Computed values

At the PET-OMat-S (machine-learned potential) level, Al4 Co3 Mn4 Ni1 Si4 (P-43m, No. 215) shows a bulk modulus of 204 GPa.

At the DFT (PBEsol) level, the (111) surface of L12 Pt3Zn (Pm-3m) (4.5 Å film) shows a surface energy of 1.81 J/m².